Calculated properties

Task: estimate the vdW-DF2 result for TiN(111) with 1 ML NH on the next N sites and adsorbed CF$_3$ (coverage 1.08 per nm², intact) (remark: an idealized termination; a bond of the surface opens).
Answer: shortest C_ads–N_surf bond distance 1.34 angstrom